Relaxed structures from a DFT study of the aqueous cleavage of the Si-O bond of Si(CH2Cl)(CH3)2-OSiH3 (a cluster model of a silylated oxide or low-k film) by OH⁻; 3 further explicit waters

They can include metastable forms and fragments. Learned potentials proposed many of the starting structures.

The reactants' complex (3 C, 1 Cl, 18 H, 5 O and 2 Si atoms, charge -1, singlet), relaxed in B3LYP-D4 in a continuum of water:
29
pbc="F F F"
C -1.014 3.09 -0.009
Si -0.544 1.308 -0.23
C -1.462 0.492 -1.621
C 1.309 1.148 -0.541
Cl 2.261 1.844 0.851
O -0.87 0.469 1.173
Si -0.62 0.538 2.801
O 1.361 -1.683 -2.912
O -1.445 -2.362 0.601
O 2.463 -1.999 1.15
O 0.805 -2.877 -0.661
H -0.779 3.661 -0.923
H -0.474 3.552 0.832
H -2.096 3.183 0.184
H -1.235 0.999 -2.573
H -1.186 -0.568 -1.718
H -2.55 0.552 -1.452
H 1.627 1.69 -1.443
H 1.62 0.1 -0.634
H 0.582 -0.253 3.161
H -0.443 1.942 3.244
H -1.806 -0.05 3.468
H 0.688 -0.995 -3.013
H -0.589 -2.584 0.107
H -1.379 -1.405 0.761
H 1.927 -1.457 1.746
H 1.809 -2.35 0.452
H 1.127 -2.151 -2.037
H 0.912 -3.833 -0.763

The products' complex (3 C, 1 Cl, 18 H, 5 O and 2 Si atoms, charge -1, singlet), relaxed in B3LYP-D4 in a continuum of water:
29
pbc="F F F"
C -0.87 -1.704 -2.776
Si -0.696 -1.274 -0.977
C -2.184 -1.784 0.026
C 0.776 -2.2 -0.226
Cl 2.361 -1.749 -1.017
O 0.112 1.401 1.396
Si -0.956 1.423 2.605
O -0.435 0.356 -0.878
O 2.539 0.339 1.707
O 1.406 2.05 -2.079
O 1.302 3.51 0.342
H -1.738 -1.185 -3.216
H 0.027 -1.413 -3.345
H -1.02 -2.788 -2.902
H -3.092 -1.281 -0.346
H -2.057 -1.517 1.088
H -2.346 -2.873 -0.036
H 0.897 -1.978 0.843
H 0.674 -3.289 -0.343
H -2.365 1.27 2.125
H -0.912 2.699 3.385
H -0.73 0.322 3.592
H 0.844 2.739 0.796
H 1.622 0.722 1.601
H 2.694 -0.148 0.882
H 1.467 2.64 -1.295
H 0.767 1.365 -1.778
H 2.161 3.586 0.784
H -0.249 0.759 0.043

An intermediate (3 C, 1 Cl, 18 H, 5 O and 2 Si atoms, charge -1, singlet), relaxed in B3LYP-D4 in a continuum of water:
29
pbc="F F F"
C 0.908 -1.11 -1.174
Si 0.463 0.603 -0.505
C 0.259 2.025 -1.729
C -0.187 0.993 1.271
Cl 0.886 1.983 2.397
O -1.413 0.056 -0.733
Si -2.767 0.777 -1.246
O 2.207 0.888 -0.089
O 0.529 -2.492 2.401
O -1.788 -2.08 0.834
O 2.854 -1.111 1.582
H 0.306 -1.342 -2.065
H 1.973 -1.192 -1.434
H 0.685 -1.886 -0.425
H -0.074 1.646 -2.71
H -0.507 2.739 -1.382
H 1.194 2.586 -1.883
H -1.113 1.575 1.215
H -0.4 0.071 1.826
H -3.949 -0.079 -0.938
H -2.776 1.019 -2.719
H -3.009 2.101 -0.597
H 2.651 -0.342 0.974
H 1.289 -1.974 2.054
H -0.227 -2.302 1.803
H -1.66 -1.3 0.222
H -1.903 -2.841 0.246
H 3.222 -0.706 2.38
H 2.346 1.698 0.424
